DFT results

PBEsol predicts that monoclinic In₃Al₂GaN₆ (#12) (remark: doubtful) has an electron effective mass of 0.29 m_e.
PBE predicts that a B3 MgO(110) slab (8.0 Å film) (remark: doubtful: it includes the strain energy of another functional's geometry) has a surface energy of 1.37 J/m2. In experiments on MgO (Fm-3m), the surface energy is 1.2 J/m² (298 K).
PBE gives an orthorhombic NbTiO₄(100) slab (#65) (9.9 Å film) a work function of 4.85 eV.
PBEsol predicts that orthorhombic TaNbAsP (#44) (remark: doubtful: it includes the strain energy of another functional's geometry) has a formation energy of -0.85 eV/atom.
r²SCAN gives an As_{Te} center (next to 3 W) in hexagonal NbWTe₄ (#187) (1 in 16) (remark: doubtful: the average over energy may be far from the value at the Fermi level itself, and can even change the other way) a density of states within about 0.4 eV of the Fermi level of 0.514 states/eV per atom.
PBEsol gives tetragonal ordered Si₀.₂₅Ge₀.₇₅O₂ (#115) a formation energy of -1.89 eV/atom.
PBE gives Cl substituting for Se in 2H-WSe2 (P63/mmc) (under +4.5% of biaxial strain in the (0001) plane, 1 in 16) (remark: doubtful: it includes the strain energy of another functional's geometry) a substitution energy of 1.15 eV.
HSE03 predicts that a two-dimensional structure of In₅GaSe₆ has a calculated band gap of 2.01 eV.
PET-OMat-S+D3(BJ) (machine-learned potential) predicts that a V_{Si}⁰ center in epsilon-CoSi (32-atom cell, Co-rich) has a formation energy of 1.17 eV.
PBE gives an orthorhombic NbMn(010) slab (#65) (6.8 Å film) a density of states within about 0.2 eV of the Fermi level of 0.990 states/eV per atom, a spin polarisation near the Fermi level of -3.42 % and a largest spin moment on one atom of 2.179 μB.
PBE+D3(BJ) predicts that Na2In3SnPb2 (Pmmm) has a density of states within about 0.4 eV of the Fermi level of 0.498 states/eV per atom.
r²SCAN predicts that a cubic BAs(110) slab (11.8 Å film) has an ionization potential of 5.32 eV.